First-principles data

Within r2SCAN, the 12 O atoms (those within 4 Å of the defect) at an O vacancy (charge 0; the missing O was bonded to 2 In, 1 Ga and 1 Zn; nearest metals Ga at 1.5 Å, Zn at 2.2 Å, In at 2.3 Å, In at 2.8 Å and Ga at 3.3 Å) in non-crystalline InGaZnO₄ formed by cooling at 270 kelvin per picosecond (remark: not checked against measurements; a learned potential made the glass) is found to have a mean O 1s binding energy shift in the initial-state approximation, relative to the same atoms without the defect of -0.01 eV.